Comparing methods with experiment: density

Mn2FeSbO6 (R-3): calculated: r²SCAN+U 5.71 g/cm³ | expt.: 5.63 g/cm³ (ilmenite type)
(NH4)4P4O12 (Cmce): calculated: r²SCAN+rVV10 1.86 g/cm³ | expt.: 1.81 g/cm³ (ammonium tetrametaphosphate, single crystal, X-ray density, X-ray diffraction); 1.79 g/cm³ (ammonium tetrametaphosphate, single crystal, directly measured density)
K2Sr(SO4)2 (R-3m): calculated: DFT (r2SCAN) 3.32 g/cm³; r²SCAN+rVV10 3.4 g/cm³ | expt.: 3.32 g/cm³ (kalistrontite, X-ray density from cell); 3.2 g/cm³ (kalistrontite)
gamma-PtI4: calculated: r²SCAN+rVV10 6.52 g/cm³ | expt.: 6.064 g/cm³
hexagonal K3Bi (P63/mmc): calculated: DFT (r2SCAN) 2.99 g/cm³; optB86b-vdW 3.08 g/cm³; DFT-PBEsol 3.07 g/cm³; DFT-PBE 2.903 g/cm³; hybrid DFT (HSE06) 2.97 g/cm³ | expt.: 2.98 g/cm³ (hexagonal, calculated density)
Rb2PtCl6 (Fm-3m): calculated: r²SCAN+rVV10 4.06 g/cm³ | expt.: 3.94 g/cm³ (cubic, 291 K); 3.86 g/cm³
SnSO4 (Pnma): calculated: DFT-PBEsol 4.279 g/cm³; rVV10 4.292 g/cm³; hybrid DFT (HSE06) 3.63 g/cm³; DFT (r2SCAN) 3.99 g/cm³; rev-vdW-DF2 4.342 g/cm³ | expt.: 4.15 g/cm³ (experimental, not X-ray)
Am (P63/mmc): calculated: DFT (r2SCAN) 11.96 g/cm³ | expt.: 13.67 g/cm³ (hc (double hexagonal close-packed)); 13.7 g/cm³ (300 K)
orthorhombic ZnSb (Pbca): calculated: r²SCANh 6.37 g/cm³; DFT (LDA) 6.715 g/cm³; hybrid DFT (HSE06) 6.29 g/cm³; DFT-PBE 6.161 g/cm³; DFT-PBEsol 6.526 g/cm³ | expt.: 6.383 g/cm³; 6.38 g/cm³; 6.41 g/cm³; 6.33 g/cm³ (300 K)
Be3Sc2Si6O18 (P6/mcc): calculated: DFT-PBEsol 2.61 g/cm³ | expt.: 2.8 g/cm³ (bazzite)
Cu3V2O8 (P-1): calculated: r²SCAN+U 5.07 g/cm³; hybrid DFT (HSE06) 4.21 g/cm³; PBE0 4.24 g/cm³; DFT (r2SCAN) 5.09 g/cm³ | expt.: 4.5 g/cm³ (mcbirneyite, calculated from X-ray cell)
Ba2TiGe2O8 (P4bm): calculated: r²SCAN+rVV10 4.88 g/cm³; DFT (r2SCAN) 4.8 g/cm³ | expt.: 4.89 g/cm³ (fresnoite type, powder, X-ray)